{"formula": "α-cristobalite SiO2(101) surface with 4.9 single silanols/nm²", "case": "etch step (*O)SiF(CH3)2 + HCl(g) → *OH + SiClF(CH3)2(g) (HCl breaking the last Si-O back bond), periodic slab with a lateral area of 1.63 nm²", "xc": "HSE06-D3(BJ)//r2SCAN+rVV10 with a CCSD(T) cluster correction", "remark": "not checked against measurements", "adsorption energy of the pre-reaction complex (negative if exothermic) [eV]": -0.37, "relative energy of the separated products (separated reactants = 0) [eV]": 0.59, "E(adsorbed products) − E(separated reactants) [eV]": 0.08, "desorption energy of the gas-phase product [eV]": 0.51}